{"formula": "orthorhombic ordered Sn0.5Si0.5C3", "sg": "Amm2", "case": "+2% axial strain along [010] at fixed cross-section", "xc": "sX-LDA", "theoretical band-gap energy [eV]": 0.00}
{"formula": "tetragonal Mn4Co2GaSi", "sg": "P-4m2", "case": "(001) in-plane biaxial strain of +1.2%", "xc": "MS-PBEl", "remark": "doubtful", "theoretical band-gap energy [eV]": 0.00}